DFT results

Formula, Space group, Functional, Bulk modulus [GPa]
Cd1 F6 Mg1 Zn1, "P42nm, no. 102", DFT-r2SCAN, 103
Cu2 O5 Ti2, "P-1, no. 2", DFT-r2SCAN, 57